Computed values

Q: What does SevenNet-0 (machine-learned potential) give for V2CGe [R3m]?
A: The mean atomic volume is 12.0 A^3/atom.